Calculated properties

Crystal & Symmetry & Functional & Result \\
\hline
U$_{2}$O$_{2}$Cl$_{4}$F & Cmmm & r2SCAN+U & magnitude of C$_{Q}$(Cl) 12.3 MHz; maximum chlorine nuclear quadrupole resonance (NQR) frequency 6.42 MHz; V$_{zz}$(F) 7.31 ×10²¹ V/m²; asymmetry parameter η of the F EFG tensor 0.09 \\
SrCaRh2N2 & P-4m2 & r2SCAN meta-GGA & magnitude of C$_{Q}$(N) 2.32 MHz; maximum nitrogen nuclear quadrupole resonance (NQR) frequency 1.80 MHz \\